In0.8125Ga0.1875As0.875Sb0.125–InAs1−xSbx (x = 0.4375) heterointerface, pseudomorphic on InP0.5Sb0.5(001) | HSE06 + SOC (remark: a layer has next to no gap) | electron barrier from the first layer into the second 0.197 eV | hole barrier from the first layer into the second -0.147 eV | calculated first layer's gap -0.016 eV | calculated second layer's gap 0.034 eV
Sn_Si at the A-type NiSi2/Si(111) interface, incorporated dose: 1.95x10^14 at/cm2 | HSE06 hybrid DFT (remark: an idealized interface; the same calculation in r2SCAN failed its lab check) | energy relative to the main interface site (in place of Si, in the interior of Si) 0.22 eV | energy relative to the main interface site (in place of Si, in the third atomic layer of Si) 0.20 eV | energy relative to the main interface site (in place of Si, in the first atomic layer of NiSi2) 0.00 eV | energy relative to the main interface site (in place of Si, in the interior of NiSi2) 0.68 eV
AuBr (001) [P4_2/ncm] with a Zr5Si3 (10-10) [P6_3/mcm] overlayer | r²SCAN+rVV10 with HSE06 band edges (remark: this method failed a lab check: a barrier's change between two metals on one substrate) | electron barrier 2.21 eV | hole barrier 0.30 eV
LaSe contact on InP (110) | r²SCAN with HSE06 band edges (remark: this method failed its lab check) | electron barrier 0.29 eV | hole barrier 1.04 eV
AuAl2 contact on GaP (001) | r2SCAN meta-GGA | interface energy 1.02 J/m²
InxAl1−xAs (x = 0.6875)–InAs1−xPx (x = 0.0625) heterointerface, pseudomorphic on InAs(001) | HSE06 + SOC | electron barrier from the first layer into the second -0.365 eV | hole barrier from the first layer into the second -0.043 eV | calculated first layer's gap 0.749 eV | calculated second layer's gap 0.340 eV
AlF3 (01-12) [R-3c] with a Ti (0001) [P6_3/mmc] overlayer | r²SCAN+rVV10 with HSE06 band edges (remark: this method failed a lab check: a barrier's change between two metals on one substrate) | electron barrier 3.16 eV | hole barrier 7.59 eV
Ag (100) [Fm-3m]/SiC2N4 (100) [Pn-3m] stack | r²SCAN+rVV10 | shortest distance across 2.27 Å | interface dipole -2.30 eV
Sc3InN (110) [Pm-3m]/GaP (110) [F-43m] stack | r²SCAN+rVV10 | shortest distance across 2.50 Å | interface dipole -1.78 eV
ZrGe2 (010) [Cmcm]/HfO2 (100) [P4_2/nmc] stack | r²SCAN+rVV10 | shortest distance across 2.08 Å | interface dipole 1.18 eV
NbAu2 contact on 6H-SiC (0001) | r2SCAN meta-GGA | interface energy 1.64 J/m²
In substituting for Ge at the NiGe(101)/Ge(111) interface, incorporated dose: 1.79x10^14 at/cm2 | r2SCAN meta-GGA (remark: an idealized interface; this method failed its lab check) | energy relative to the main interface site (in place of Ge, in the third atomic layer of NiGe) 0.35 eV | energy relative to the main interface site (in place of Ge, in the interior of NiGe) 0.70 eV
HfO2 covered by crystalline Ti3AlC4, interfacial oxygen 7 nm⁻² | r²SCAN with HSE06 band edges (remark: a learned potential made the glass; doubtful) | hole barrier 4.129 eV
HfO2 covered by crystalline Re, interfacial oxygen 2 nm⁻² | r2SCAN meta-GGA (remark: a learned potential made the glass) | work function of the parted electrode 5.151 eV | unrelaxed work of separation 1.901 J/m²
film of Au (111) on Pd2Si (10−11) | r²SCAN+rVV10 | work of separation 2.16 J/m² | work of adhesion (at most twice the metal's surface energy) 2.16 J/m² | contact angle 40 degrees | spacing 1.85 Å
ZrO2 covered by largely disordered Zr3Ti, interfacial oxygen 4.5 nm⁻² | r2SCAN meta-GGA (remark: a learned potential made the glass) | work function of the parted electrode 3.447 eV
Ru(0001) on MoO3(100) (molybdite structure) | r²SCAN+rVV10 with HSE06 band edges | electron barrier 0.40 eV
Pt (111) [Fm-3m]/WTe2 (001) [Pmn2_1] stack | r²SCAN+rVV10 | work of separation 1.51 J/m² | shortest distance across 2.47 Å | contact potential 1.14 eV
InxAl1−xP (x = 0.5)–GaP1−xSbx (x = 0.3125) heterointerface, pseudomorphic on GaAs(001) | HSE06 + SOC | electron barrier from the first layer into the second 0.176 eV | hole barrier from the first layer into the second -0.920 eV | calculated first layer's gap 2.199 eV | calculated second layer's gap 1.456 eV
Sc2S3 (001) [Fddd] with a TaN (10-11) [P-62m] overlayer | r²SCAN+rVV10 with HSE06 band edges (remark: this method failed a lab check: a barrier's change between two metals on one substrate) | electron barrier 0.23 eV | hole barrier 1.70 eV
monolayer SnO on 1T-TaS2 | r²SCAN+rVV10 with HSE06 band edges (remark: this method failed a lab check: a barrier's change between two contacts, against spectra) | electron barrier 2.711 eV | hole barrier 1.278 eV
In0.125Ga0.875As0.8125P0.1875–InxAl1−xP (x = 0.375) heterointerface, pseudomorphic on GaAs(001) | HSE06 + SOC | electron barrier from the first layer into the second 0.092 eV | hole barrier from the first layer into the second 0.747 eV | calculated first layer's gap 1.302 eV | calculated second layer's gap 2.141 eV
P replacing Si at the interface between C49-TiSi2(010) and Si(001), incorporated dose: 1.69x10^14 at/cm2 | r2SCAN meta-GGA (remark: the contact is strongly strained; the reference site may not be converged; an idealized interface; this method failed its lab check) | segregation energy (from the interior of Si) -1.68 eV | segregation energy (from the interior of C49-TiSi2) -1.05 eV | partition energy (inside C49-TiSi2 less inside Si) -0.63 eV
Cr5B3 (001) [I4/mcm]/ZnS (100) [F-43m] stack | r²SCAN+rVV10 (remark: this method failed a lab check: work of separation) | work of separation 3.09 J/m²
Be3Ni on amorphous HfSiO4 | r2SCAN meta-GGA (remark: a learned potential made the glass) | work function of the parted electrode 4.098 eV | unrelaxed work of separation 2.043 J/m²
LiI (100) [Fm-3m]/SiGe (110) [F-43m] stack | r²SCAN+rVV10 | work of separation 0.32 J/m² | shortest distance across 2.64 Å | interface dipole -1.06 eV
In (110) [I4/mmm]/Bi12GeO20 (100) [I23] stack | r²SCAN+rVV10 | shortest distance across 2.10 Å
RhIn on GaN(000-1) | r²SCAN with HSE06 band edges (remark: this method failed its lab check) | electron barrier 1.76 eV | hole barrier 1.39 eV
crystalline Ta3HfN4 on amorphous ZrO2 with 2 O/nm² between them | r²SCAN with HSE06 band edges (remark: a learned potential made the glass; doubtful) | hole barrier 3.264 eV
P-3m1 Ni2In3(10-10) on P63/m Ca5P3O12F(11-20) | r²SCAN+rVV10 with HSE06 band edges (remark: this method failed a lab check: a barrier's change between two metals on one substrate) | electron barrier 3.38 eV | hole barrier 4.16 eV
P-31m InSiTe3(0001) on I41/amd YVO4(100) | r²SCAN+rVV10 | work of separation 0.30 J/m² | shortest distance across 3.16 Å | interface dipole -0.08 eV
GaTe (20-1) [C2/m] with a MoP2 (010) [Cmc2_1] overlayer | r²SCAN+rVV10 with HSE06 band edges (remark: this method failed a lab check: a barrier's change between two metals on one substrate) | electron barrier 1.01 eV | hole barrier 0.64 eV